{"compound": "B-α CsSnI3", "method": "revTPSS", "remark": "doubtful: it includes the strain energy of another functional's geometry", "E_f [eV/atom]": -1.08}
{"compound": "Mg2 Pd1 Zn1", "space_group": "Fm-3m", "method": "DFT (PBE)", "E_f [eV/atom]": -0.42}
{"compound": "1T-PtSe2", "space_group": "P-3m1", "system": "sheet, 1 layer", "method": "DFT (PBE)", "remark": "doubtful: it includes the strain energy of another functional's geometry", "E_f [eV/atom]": -0.38}
{"compound": "ordered In1.5Ga0.5O3", "space_group": "R3", "method": "DFT (PBE)", "E_f [eV/atom]": -1.60}
{"compound": "Au1 La1 O2", "space_group": "R-3m", "method": "SevenNet-0 (machine-learned potential)", "E_f [eV/atom]": -2.23}
{"compound": "ordered Zr0.5Ti0.5Si", "space_group": "Pmc2_1", "method": "DFT (PBE)", "remark": "doubtful: it includes the strain energy of another functional's geometry", "E_f [eV/atom]": -0.83}
{"compound": "As1 Bi2 Sb1 Se3 Te3", "space_group": "Pm", "method": "PBE+D3(BJ)", "E_f [eV/atom]": -0.20}
{"compound": "ordered PbS0.8Se0.2", "space_group": "R-3m", "method": "DFT (PBEsol)", "E_f [eV/atom]": -0.56}
{"compound": "Mo2Te3S", "space_group": "Cm", "system": "sheet, 1 layer", "method": "DFT (r2SCAN)", "remark": "doubtful: it includes the strain energy of another functional's geometry", "E_f [eV/atom]": -0.43}
{"compound": "ordered Ta0.5Nb0.5P", "space_group": "Pc", "method": "DFT (PBE)", "remark": "doubtful: it includes the strain energy of another functional's geometry", "E_f [eV/atom]": -1.00}
{"compound": "Co4 Ni1 Si10", "space_group": "R-3m", "method": "DFT (PBEsol)", "remark": "doubtful: it includes the strain energy of another functional's geometry", "E_f [eV/atom]": -0.54}
{"compound": "GeSn5N8", "space_group": "Pm", "method": "DFT (PBE)", "E_f [eV/atom]": 0.33}
{"compound": "3R-GaSe", "system": "two-dimensional crystal, 1L", "method": "r2SCAN+D4", "remark": "doubtful: it includes the strain energy of another functional's geometry", "E_f [eV/atom]": -0.64}
{"compound": "KNaLi2Te2", "space_group": "Pmma", "method": "SevenNet-l3i5 (machine-learned potential)", "E_f [eV/atom]": -1.04}
{"compound": "ordered Hf0.5Zr0.5MoS4", "space_group": "Pm", "method": "PBE+D3(BJ)", "E_f [eV/atom]": -1.16}
{"compound": "wolframite-type ScTaO4", "method": "DFT (r2SCAN)", "E_f [eV/atom]": -3.51}